When Bi3TeSe6 (P21/m, monoclinic) is calculated with r2SCAN+rVV10, the average QTAIM charge of Bi is 1.12 e, the average QTAIM charge of Te is 0.64 e and the average QTAIM charge of Se is -0.67 e.
We ran r2SCAN+rVV10 on ordered TlSn0.5Ge0.5I3 (P4mm, tetragonal) and found that its average QTAIM charge of Tl is 0.69 e, its average QTAIM charge of Sn is 0.96 e, its average QTAIM charge of Ge is 0.72 e and its average QTAIM charge of I is -0.51 e.
We ran r2SCAN meta-GGA on BaPd2Si (P63/mmc, hexagonal) and found that its average QTAIM charge of Ba is 1.27 e, its average QTAIM charge of Pd is -0.70 e and its average QTAIM charge of Si is 0.13 e.
We ran r2SCAN meta-GGA on Na2AcCrH8 (P-3m1, trigonal) and found that its average QTAIM charge of Na is 0.83 e, its average QTAIM charge of Ac is 2.10 e, its average QTAIM charge of Cr is 1.16 e and its average QTAIM charge of H is -0.62 e.
When MgNb3Ru4 (I4/mmm, tetragonal) is calculated with r2SCAN meta-GGA, the average QTAIM charge of Mg is 1.59 e, the average QTAIM charge of Nb is 1.17 e and the average QTAIM charge of Ru is -1.28 e.
When Ag3Bi3MnSe8 (R-3m, rhombohedral) is calculated with r2SCAN+rVV10, the average QTAIM charge of Ag is 0.41 e, the average QTAIM charge of Bi is 1.09 e, the average QTAIM charge of Mn is 1.20 e and the average QTAIM charge of Se is -0.71 e.
When C12H20BPSi (P21) is calculated with r2SCAN+rVV10, the average QTAIM charge of Si is 2.90 e, the average QTAIM charge of B is 1.72 e, the average QTAIM charge of C is -0.42 e, the average QTAIM charge of P is 1.59 e and the average QTAIM charge of H is -0.06 e.
When BaYAgS3 (C2/m, monoclinic) is calculated with r2SCAN+rVV10, the average QTAIM charge of Ag is 0.37 e, the average QTAIM charge of Ba is 1.47 e, the average QTAIM charge of Y is 2.04 e and the average QTAIM charge of S is -1.29 e.
When KHgPd2F8 (P-1, triclinic) is calculated with r2SCAN meta-GGA, the average QTAIM charge of K is 0.91 e, the average QTAIM charge of Hg is 1.38 e, the average QTAIM charge of Pd is 1.39 e and the average QTAIM charge of F is -0.63 e.
We ran r2SCAN meta-GGA on InF2 (C2/m, monoclinic) and found that its average QTAIM charge of In is 1.55 e and its average QTAIM charge of F is -0.78 e.
When BaCu2Ga5 (Immm, orthorhombic) is calculated with r2SCAN meta-GGA, the average QTAIM charge of Ba is 1.21 e, the average QTAIM charge of Cu is -0.44 e and the average QTAIM charge of Ga is -0.06 e.
We ran r2SCAN+U on Cu2FeCrO4 (P-3m1, trigonal) and found that its average QTAIM charge of Cu is 0.60 e, its average QTAIM charge of Fe is 1.91 e, its average QTAIM charge of Cr is 1.85 e and its average QTAIM charge of O is -1.24 e.